First-principles data

the reaction MoH2Cp2* + H* → MoH2(Cp)* + CpH* on Mo(110) was studied in r2SCAN+rVV10//rev-vdW-DF2 (remark: this method puts whole depositions too far uphill), where its reaction energy (each species adsorbed separately) equals -1.40 eV.
the reaction Ru(Me-amd)2(CO)2* + O* → Ru(Me-amd)(CO)2* + CH3NC(CH3)(O)NCH3* on Ru(0001) (Me-amd: N,N'-dimethylacetamidinate) was studied in optB88-vdW//rev-vdW-DF2 (remark: this method puts whole depositions too far uphill), where its reaction energy (each species adsorbed separately) equals -0.41 eV.
the Rh(111) surface reaction between an adsorbed hfac ligand and H<sub>2</sub>O<sub>2</sub>* that produces H(hfac)* and OOH* (Hhfac: hexafluoroacetylacetone (enol), hfac: hexafluoroacetylacetonate) was studied in RPBE//rev-vdW-DF2 (remark: not checked against measurements; a bond is so stretched that an adsorbate may be little more than its pieces), where its reaction energy (each species adsorbed separately) equals -0.09 eV.
Within optB88-vdW//r2SCAN+rVV10, the reaction [C2H3O2]* + Ru(acac)2(CO)2 → [C2H3O2]Ru(acac)2(CO)* + CO (Ru(acac)2(CO)2 = bis(acetylacetonato)dicarbonylruthenium) at a full inhibitor layer of acetic acid (bound by AcOH + OH* → C2H3O2* + H2O; 3.4 per nm²) on amorphous SiO<sub>2</sub> with 4.1×10¹⁴ OH/cm² (A = 1.45 nm² per cell) (remark: not checked against measurements; one patch of a glass that a learned potential made; the separated products may be too high; the slab has a lower form) is found to have a reaction energy (from the separated reactants to the separated products) of 0.38 eV.
the reaction Cu(hfac)2* → Cu(hfac)* + hfac* on Cu(111) (hfac: hexafluoroacetylacetonate) was studied in rev-vdW-DF2 (remark: this method puts whole depositions too far uphill), where its reaction energy (each species adsorbed separately) equals 0.04 eV.
the reaction CH2CCCHCH2CHC* → CCHCH2CHC* + CH2C* on Ir(111) was studied in RPBE//rev-vdW-DF2 (remark: not checked against measurements), where its reaction energy (each species adsorbed separately) equals -1.00 eV.
the splitting of surface-bound CH<sub>2</sub>NH<sub>2</sub> into surface-bound CH<sub>2</sub> and NH<sub>2</sub> on the Si-terminated (210) face of HfSi (b shortest, a longest) was studied in r2SCAN+rVV10//rev-vdW-DF2 (remark: not checked against measurements), where its reaction energy (each species adsorbed separately) equals -0.84 eV.
Within RPBE//rev-vdW-DF2, W(C<sub>2</sub>H<sub>5</sub>)* → W* + C<sub>2</sub>H<sub>5</sub>* on the W(110) surface (remark: this method puts whole depositions too far uphill) is found to have a reaction energy (each species adsorbed separately) of -0.13 eV.
Within rev-vdW-DF2//r2SCAN+rVV10, the reaction phenol → OPh* + H* (by O-H scission, opening one of the surface's Si-N bonds) on amorphous Si<sub>3</sub>N<sub>4</sub> surface with 4.3 NH<sub>2</sub> nm⁻² and 4.3 NH nm⁻² (A = 1.16 nm² per cell) (remark: not checked against measurements; its edge-sharing tetrahedra may be unusually reactive; one patch of a glass that a learned potential made; the slab has a lower form) is found to have a reaction energy (from the separated reactants to the adsorbed products) of -1.31 eV.
Within rev-vdW-DF2, Al(N(CH<sub>3</sub>)<sub>2</sub>)2Br(ad) → Al(N(CH<sub>3</sub>)<sub>2</sub>)Br(ad) + N(CH<sub>3</sub>)<sub>2</sub>(ad) on Al<sub>3</sub>Sc(111) (Al/Sc-terminated) (remark: this method puts whole depositions too far uphill) is found to have a reaction energy (each species adsorbed separately) of 0.14 eV.
*Al(CH<sub>3</sub>)<sub>3</sub>F → *Al(CH<sub>3</sub>)<sub>3</sub> + *F on Al<sub>3</sub>Ti(110) (Al-terminated) was studied in r2SCAN+rVV10//rev-vdW-DF2 (remark: this method puts whole depositions too far uphill), where its reaction energy (each species adsorbed separately) equals -0.02 eV.
*CH<sub>2</sub>N → *HCN + *H on CoSi<sub>2</sub>(111) (Si-terminated) was studied in r2SCAN+rVV10//rev-vdW-DF2 (remark: not checked against measurements), where its reaction energy (each species adsorbed separately) equals 0.04 eV.
Within r2SCAN+rVV10//rev-vdW-DF2, the reaction (EtCp)* → cyclo[C(CHCH3)CHCHCHCH]* + H* on Ru/Si-terminated CsCl-type RuSi(110) (remark: not checked against measurements) is found to have a reaction energy (each species adsorbed separately) of 0.32 eV.
Within rev-vdW-DF2, the surface dissociation step CH<sub>3</sub>CCHC* + * → CH<sub>2</sub>CCHC* + H* on Co/Si-terminated CoSi(100) (remark: not checked against measurements) is found to have a reaction energy (each species adsorbed separately) of 0.48 eV.
The reaction H* + H* → H2(g) (recombinative desorption) at two neighbouring rebonded atoms at a step's foot (Si-H and Ge-H) on rebonded SB step model of otherwise clean Si(001)-(2 × 1) (A = 4.73 nm² per surface cell) was studied in rev-vdW-DF2//r2SCAN+rVV10 (remark: not checked against measurements; a structure isn't fully relaxed; the steps were kept buckled, though a level form with spins is lower in some methods), where its reaction energy (to the separated products) equals 1.43 eV, its reaction energy (to the adsorbed products, before desorption) equals 1.37 eV and its desorption energy of the gaseous product equals 0.06 eV.
Within rev-vdW-DF2//r2SCAN+rVV10, the reaction [C2H5S]* + Ru(tmm)(CO)3 → [C2H5S]Ru(tmm)(CO)2* + CO (Ru(tmm)(CO)3 = tricarbonyl(trimethylenemethane)ruthenium) at a full inhibitor layer of ethanethiol (bound by EtSH → C2H5S* + ½ H2; 5.0 per nm²), less one molecule per cell, on clean TiN(100) (A = 1.78 nm² per cell) (remark: not checked against measurements; the separated products may be too high) is found to have a reaction energy (from the separated reactants to the separated products) of 0.51 eV.